Computed values

At the rev-vdW-DF2 level, the band of the bend of OH bonded to Si (the 2nd highest in wavenumber of 4 such; one mode per cell) at the reacting site after the step O-H* + Hf(NMe2)4 → O-Hf(NMe2)3* + HNMe2 on 4H-SiC(0001) surface with each topmost Si atom terminated by one OH group (simulation cell of 1.0 nm²) (remark: an idealized termination; the product may have lower forms) shows a vibrational frequency in the harmonic approximation of 998 1/cm.

At the r2SCAN meta-GGA level, Ba_{Zn} in Zn3MgSe4 (P-43m, No. 215) (alloy with an ordered atomic arrangement) shows a Bader charge of the Ba atom in charge state 0 of 1.43 e.

At the r2SCAN ΔSCF on r2SCAN+rVV10 geometries level, an F atom (in F3Si; bonded to Si; one of 2 alike) of reacted SiF4 (split into F3Si (on Hf and O) and F (on Hf)) on fluorine-terminated m-HfO2(001) with a bridging F density of 7.6 nm⁻² (θ = 0.95 nm⁻²) (remark: not checked against measurements; one of several forms of this termination; the surface is metastable, as it has a lower form; other products may be lower) shows a F 1s BE shift (reference: F attached to Si in SiF4 vapor) of -1.30 eV, a F 1s CLS in the initial-state approximation, relative to F bonded to Si in isolated SiF4 molecules of 0.03 eV and a final-state contribution to the F 1s core-level shift relative to F bonded to Si in gas-phase SiF4 of -1.33 eV.

According to r2SCAN+rVV10, the removal of one surface atom as NH3(g) on amorphous Si3N4 with NH2 and NH (rearranged, 1.7 HCl adsorbed per nm²) (cell area 1.16 nm²) (remark: not checked against measurements; a rebuilt layer, which a real surface needn't reach; an upper bound; one patch of a glass that a learned potential made; the starting surface has a lower form) has a lowest removal energy found among the sites, with any ligands supplied by the surface of 1.73 eV.

At the r2SCAN meta-GGA level, an O atom (bonded to 3 Ga; 2.74 Å from the defect) at interstitial H (charge -1; as H on metal; nearest metals Ga at 1.7 Å, Ga at 1.9 Å, Ga at 2.7 Å, Ga at 3.3 Å and Ga at 3.4 Å) in amorphous Ga-Zn-O with Ga:Zn = 5:1 (remark: not checked against measurements; a learned potential made the glass; usually not the lowest form at this charge; without the cell's charged background, about 0.2 eV higher per unit of positive charge; with the core hole its sign may differ) shows an initial-state chemical shift of the O 1s binding energy from its mean in the defect-free film of 0.04 eV and an initial-state chemical shift of the O 1s XPS binding energy from the same atom's defect-free value of -0.02 eV.

According to r2SCAN meta-GGA, germanium telluride (R3m, No. 160) (polar rhombohedral structure, shear along [-12-10] on (10-11), other stresses fully relaxed) has a relative change in shear-plane spacing at 5.7% shear strain of -0.3 %.

At the binary-encounter-Bethe (BEB) theory on G0W0 levels//ωB97X-D3(BJ) level, gaseous Si(allyl)F3 (name: (allyl)trifluorosilane) (remark: not checked against measurements) shows a total ionization cross section at an incident electron energy of 12 eV of 0.228 Å², a total ionization cross section at an incident electron energy of 15 eV of 0.825 Å², a total ionization cross section at an incident electron energy of 20 eV of 2.97 Å², a total ionization cross section at an incident electron energy of 30 eV of 7.19 Å², a total ionization cross section at an incident electron energy of 50 eV of 11.3 Å² and a total ionization cross section at an incident electron energy of 70 eV of 12.6 Å².

At the r2SCAN+rVV10 on rescaled r2SCAN geometries level, B_{i} in AlMo3 (Pm-3n, No. 223) (energetically preferred site, B with 5 Mo and 2 Al neighbors, B2H6 as the B source, H2 released) (remark: not checked against measurements) shows an E_sol (no ZPE) of 2.57 eV and an energy of solution corrected for zero-point vibrations using r2SCAN frequencies of 2.24 eV.

According to DFT-LDA, monoclinic (P21/c) Hf0.5Zr0.5O2 with Al on 6.25% of cation sites and H on 3.12% of anion sites (no applied stress, one SQS realization with cell contents Hf15Zr15Al2O62H2) (remark: not checked against measurements) has a computed E_g (counting any defect levels) of 3.48 eV.

At the r2SCAN meta-GGA level, an O atom (bonded to 2 Ga and 2 Zn; to 1 In, 1 Ga and 2 Zn without the defect; 2.49 Å from the defect) at an O vacancy (charge 0; the missing O was bonded to 2 Ga and 1 Zn; nearest metals Ga at 1.3 Å, Zn at 1.9 Å, Ga at 2.7 Å, Zn at 2.8 Å and In at 3.4 Å) in amorphous multicomponent oxide with In, Ga and Zn cations in a mole ratio of 2:1:2 (remark: not checked against measurements; a learned potential made the glass; includes a lasting rearrangement of the glass; with the core hole its sign may differ) shows an initial-state chemical shift of the O 1s binding energy from its mean in the defect-free film of 0.57 eV and an initial-state chemical shift of the O 1s XPS binding energy from the same atom's defect-free value of 0.36 eV.

According to r2SCAN-D4/SMD//B3LYP-D4, the aqueous cleavage of the Si-N bond of Si(NH2)2(OH)-NHSiH3 (a cluster model of silicon nitride) by HF (4 further explicit waters, etchant at 1 mol/L, associative path) (remark: this method missed its lab check) has a Gibbs energy ΔG at 25 °C of the third intermediate (an adduct) referenced to infinitely separated reactants of -18.6 kJ mol⁻¹, a TS4 Gibbs energy ΔG referenced to the separate reactants at 25 °C (Si–N bond rupture) of -11.1 kJ mol⁻¹ and a Gibbs energy ΔG of the post-reactive complex relative to the reactants at infinite separation (25 °C) of -78.0 kJ mol⁻¹.

At the r2SCAN meta-GGA level, an O atom (bonded to 1 Ga and 3 Zn at 1.87 to 2.00 Å) in amorphous In-Ga-Zn oxide (In:Ga:Zn = 1:1:4) (defect-free, quenched sample 5) (remark: such values missed their lab check; a learned potential made the glass) shows a ¹⁷O quadrupole coupling constant (C_Q) of 2.15 MHz and an EFG tensor asymmetry of 0.48.

At the PBE0-D3(BJ)/SMD//B3LYP-D4 with 12 explicit outer waters level, the reaction [Sn(NH3)(H2O)4]²⁺ + NH3 ⇌ [Sn(NH3)2(H2O)2]²⁺ + 2 H2O in aqueous solution (remark: the same calculation in ωB97M-V/SMD missed its lab check; the method's mean absolute error on like measurements is 3.3 log units) shows a log10 of the stability constant at 25 °C of 3.5.

According to r2SCAN + Landauer transport, Sn-decorated Σ11 (113)[1-10] STGB of FCC Rh (on Rh sites, solute coverage 1.19 atoms/nm²) (remark: this method missed its lab check on pure metals' clean boundaries; may not be converged) has a Δγ_GB (specific resistance change from the clean GB) of 0.072 fΩ m², a RA product of 0.266 fΩ m², an electron reflection coefficient R (mean) of 38.6 % and a Landauer conductance per unit area of 1.450 ×10¹⁵ S/m².

At the HSE06 on r2SCAN geometries level, an O atom (bonded to 1 In and 2 Zn; 2.89 Å from the defect) at interstitial H (charge +1; as a hydroxyl; nearest metals In at 2.5 Å, In at 2.6 Å, In at 2.7 Å, Ga at 2.7 Å and Zn at 3.0 Å) in amorphous multicomponent oxide with In, Ga and Zn cations in a mole ratio of 5:1:6 (remark: such values missed their lab check; a learned potential made the glass) shows a ¹⁷O quadrupole coupling constant (C_Q) of 4.84 MHz.

At the r2SCAN meta-GGA level, an In atom (bonded to 6 O; 3.41 Å from the defect) at an O vacancy (charge 0; the missing O was bonded to 4 In; nearest metals In at 2.0 Å, In at 2.1 Å, In at 2.3 Å, In at 2.8 Å and In at 3.4 Å) in am-In2O3 (remark: such values missed their lab check, which had only other elements; a learned potential made the glass; the structure isn't a minimum in HSE06; it may ionize in a larger cell) shows a ¹¹⁵In quadrupolar coupling constant C_Q of -179 MHz and an EFG tensor asymmetry of 0.84.

At the r2SCAN meta-GGA level, the H_{i}-Bi_{Ge} complex in germanium (at the measured lattice, charge 0, C3v symmetry, local vibrational mode: the highest of 2, mainly a stretch of Ge-H) (remark: the cell may be too small) shows a kinetic energy distribution (KED) fraction for the H atom in the defect of 0.99 and an angular deviation from ⟨111⟩ of the motion of the hydrogen atom in the defect of 0 deg.

According to HSE06 hybrid DFT, the Zr_{Al}-O_{N} complex in aluminum nitride (energetically preferred configuration in each charge state) (remark: not checked against measurements) has a formation energy change ΔE_form at the VBM for defect charge +1 and a -1.5% hydrostatic change in cell volume of 162 meV, a formation energy change ΔE_form at the VBM for defect charge +1 and a +1.5% hydrostatic change in cell volume of -157 meV, a ΔE_form (-2% biaxial strain, (001) plane, q = +1, E_F at VBM) of 337 meV, a ΔE_form (+2% biaxial strain, (001) plane, q = +1, E_F at VBM) of -314 meV, a ΔE_form (-1% strain, uniaxial stress ∥ [100], q = +1, E_F at VBM, most stable orientation) of 40 meV and a ΔE_form (+1% strain, uniaxial stress ∥ [100], q = +1, E_F at VBM, most stable orientation) of -64 meV.

According to RPBE-D3(0) on r2SCAN+rVV10 geometries, one fluorine atom on suspended monolayer 1H-WSe2 with a single top-side selenium vacancy (remark: r2SCAN+rVV10 missed the one such barrier measured; bonds of the sheet break open; partly strain, at r2SCAN+rVV10's lattice constant) has an E(TS) − E(sheet) − E(free atom) for passage through the sheet of 1.05 eV, a transition-state energy for crossing the sheet vs. ½ F2 of 2.03 eV and a transmission transition-state energy referenced to the adsorbed atom on the undefected layer of 2.72 eV.

At the r2SCAN molecular dynamics level, one impact of a neutral 50 eV Ar atom on W(110) without adsorbates (incident angle 30° (0° = normal), undeflected path 1.73 Å from one W and 0.96 Å from a second, both in the top layer, sample at 0 K, depths referenced to the topmost host atom, negative outward) (remark: one trajectory, not a mean) shows a potential energy change at 0.8 fs of -0.03 eV, a potential energy change at 5 fs of -0.02 eV, a potential energy change at 9.2 fs of 0.10 eV, a potential energy change at 13.4 fs of 0.62 eV, a potential energy change at 17.6 fs of 1.91 eV and a potential energy change at 21.9 fs of 5.83 eV.

According to r2SCAN meta-GGA, Mg on Ga's site next to interstitial F in wurtzite GaN (P63mc) (charge 0, Cs symmetry, local vibrational mode: the 4th highest of 6, shared by the defect's F and Mg, in a phonon gap) (remark: its lab check passed, but had no case like this) has a vibrational frequency in the harmonic approximation of 483 1/cm, a harmonic frequency with ²⁶Mg replacing ²⁴Mg at the defect's Mg site of 475 1/cm and a harmonic vibrational frequency with one ¹⁴N atom 1.50 Å from the defect's F replaced by ¹⁵N of 477 1/cm.

According to CCSD(T)//ωB97X-D3(BJ), the electron-attachment-induced fragmentation of vapor-phase HfCl4(C2H4) into HfCl3(C2H4)⁻ and neutral Cl (remark: not checked against measurements) has a thermochemical reaction threshold ΔE(0 K) of 1.71 eV.

According to r2SCAN meta-GGA, GaAlAs2 (P-4m2) with Si on 6.25% of the Al sites (6.8×10²⁰ cm⁻³) (ordered alloy, periodic array of neutral dopants, at the undoped r2SCAN lattice, no spin-orbit coupling) (remark: the same calculation in HSE06 missed its lab check) has a m_opt,∥c (undoped host, RBA, matched electron concentration) of 0.387 m_e and an optical effective mass perpendicular to the c axis (undoped host, rigid bands, same electron concentration) of 0.306 m_e.

According to r2SCAN on r2SCAN+rVV10 geometries, an m-ZrO2 (-111) slab in vacuum (P21/c, 6 cation layers) (clean surfaces, 1 Zn substituting for Zr and 1 O vacancy per 44 Å² cell, dopants in the surface cation layer) (remark: the same calculation in r2SCAN+rVV10 missed its lab check) has a segregation energy from the film center, negative if favorable of -1.724 eV per Zn.